1. LaNiPdSn$_2$ (#129): r2SCAN meta-GGA ρλ figure of merit along the worst transport axis 18.7 ×10⁻¹⁶ Ω m²
2. cristobalite-like GeSe$_2$ (#122): r²SCAN+rVV10 4s orbital population per Ge atom (occupied states) 1.3, occupied Ge 4s band centre relative to the VBM -9.53 eV, 4p orbital population per Ge atom (occupied states) 2.3, 4p orbital population per Se atom (occupied states) 4.3, occupied Se 4p band centre relative to the VBM -2.29 eV
3. C$_7$H$_{20}$ClO$_2$PSi$_2$ (#2): r²SCAN+rVV10 nearest-neighbour H–O distance 1.03 angstrom, nearest-neighbour H–C distance 1.09 angstrom, nearest-neighbour P–O distance 1.49 angstrom, nearest-neighbour Si–C distance 1.87 angstrom, nearest-neighbour P–Cl distance 2.05 angstrom
4. Cl$_6$IrLiNa$_2$ (#146): r2SCAN meta-GGA cohesive energy per atom with spin-orbit coupling (SOC) 3.30 eV/atom
5. N$_4$Sc$_3$Zr$_2$ (#12): r2SCAN meta-GGA nearest-neighbour Sc–N distance 2.20 angstrom, nearest-neighbour Zr–N distance 2.22 angstrom
6. GdO$_8$RbSe$_2$ (#12): r2SCAN meta-GGA distance to the convex hull 0.0 meV per atom, atomization energy per atom 4.37 eV/atom, mass per unit volume 3.91 g/cm3
7. CdO$_8$ThV$_2$ (#119): HSE06 hybrid DFT calculated band-gap energy 4.61 eV
8. GaSe$_4$Th$_5$ (#87): r²SCAN+rVV10 ω$_p$ 3.76 eV, rms band velocity at the Fermi level 4.94 ×10⁵ m/s, λ × ρ$_0$ 18.3 ×10⁻¹⁶ Ω m², smallest principal plasma frequency 3.13 eV, plasma frequency along the direction where it is highest 4.78 eV, resistivity × MFP along the best axis 12.2 ×10⁻¹⁶ Ω m²
9. CeYBr3 (C2/m): r²SCAN+rVV10 nearest-neighbour Y–Br distance 2.91 angstrom, nearest-neighbour Ce–Br distance 2.94 angstrom
10. CuMnP (#62): r2SCAN meta-GGA second-order elastic constant C$_{11}$ 164 GPa, second-order elastic constant C$_{12}$ 47.9 GPa, second-order elastic constant C$_{13}$ 70.3 GPa, second-order elastic constant C$_{22}$ 174 GPa, second-order elastic constant C$_{23}$ 69.6 GPa, second-order elastic constant C$_{33}$ 208 GPa
11. Ga$_5$Mg (#8): r2SCAN meta-GGA interband ε$_2$ at 0.5 eV 254, interband ε$_2$ at 0.75 eV 141, interband ε$_2$ at 1 eV 107, interband ε$_2$ at 1.25 eV 61, interband ε$_2$ at 1.5 eV 43, interband ε$_2$ at 2 eV 24
12. Ag$_2$Ga$_2$S$_3$Se (#5): r²SCAN shifted to the HSE06 gap zero-frequency electronic refractive index 2.49, clamped-ion dielectric permittivity ε(∞) 6.19, refractive index at a wavelength of 589 nm 2.73, double refraction at long wavelengths 0.071, Δn at 589 nm 0.089, direct-transition absorption onset at α = 1 × 10⁴ cm⁻¹ 2.18 eV
13. B$_2$MgO$_5$Sr (#14): r2SCAN meta-GGA Pugh ratio (K/G) 2.30, longitudinal elastic wave velocity (v$_l$) 6.34 km/s, sound velocity v$_T$ (shear mode) 3.32 km/s, average elastic wave velocity v$_m$ 3.72 km/s, Debye temp. 494 K, κ$_L$,min 1.4 W/m-K
14. Sb$_3$SeSn$_4$ (#65): r²SCAN+rVV10 unscreened free-electron (Drude) plasma energy 6.53 eV, minimum unscreened ħω_p over polarizations 6.30 eV, lowest plasmon frequency 15.03 eV, quasi-static Q$_{LSPR}$ (−ε$_1$/ε$_2$) at 633 nm 0.64, solar absorptivity of the opaque material 23 %, fraction of daylight transmitted by a 10-nm-thick film 12 %
15. Ga$_{12}$RuY$_4$ (#229): r2SCAN meta-GGA 4p orbital population per Ga atom (occupied states) 2.0, normalized first moment of the occupied Ga 4p projected density of states about E$_F$ -3.20 eV
16. Cl$_8$Pd$_2$Rb (#12): r²SCAN+rVV10 nearest-neighbour Pd–Cl distance 2.27 angstrom, nearest-neighbour Rb–Cl distance 3.32 angstrom
17. Co$_3$MnN$_4$ (#121): r2SCAN meta-GGA on-site magnetic moment m_Mn -1.33 μ_B, on-site magnetic moment m_N 0.03 μ_B
18. PaS$_6$Sr$_2$Tl$_3$ (#12): r²SCAN+rVV10 shifted to the HSE06 gap calculated absorption threshold measured from the band-gap energy 0.54 eV, direct-transition absorption onset at α = 10 × 10⁴ cm⁻¹ 3.58 eV, absorption coefficient at 589 nm from direct transitions 0.00 per μm, ideal PCE at 0.5 μm absorber thickness (direct transitions only) 3.0 %
19. CoCr$_2$Ni (#47): r2SCAN meta-GGA K$_0$ 125 GPa
20. Hg$_2$S$_6$TaV$_2$ (#2): r²SCAN+rVV10 PDOS(E$_F$) of mercury 5d orbitals per eV per atom of Hg 0.005, PDOS(E$_F$) of tantalum 5d orbitals per eV per atom of Ta 0.096, PDOS(E$_F$) of vanadium 3d orbitals per eV per atom of V 1.07, PDOS(E$_F$) of sulfur 3p orbitals per eV per atom of S 0.15
21. CRh$_3$Y (#221): r2SCAN meta-GGA K$_0$ 213 GPa
22. C4H6CuO5 (Pmn21): r²SCAN+rVV10 slope of E$_g$ versus pressure 0.6 meV/GPa, calculated V(dE_g/dV) -0.01 eV, calculated dE_g^dir/d ln V -0.08 eV, log-log slope of magnetic moment versus volume 0.02, bulk modulus of elasticity 18.9 GPa
23. La3Ir2Sn4 (C2/m): r2SCAN meta-GGA ρλ figure of merit along the worst transport axis 52.0 ×10⁻¹⁶ Ω m²
24. IrLiNa$_2$O$_4$ (#10): r2SCAN meta-GGA AFM ordering temperature (T$_N$) 49 K, molecular-field ordering temperature 72 K, Weiss constant θ -24 K, magnon band width 30 meV, max. magnon speed 8.1 km/s, magnon velocity (minimum) 3.2 km/s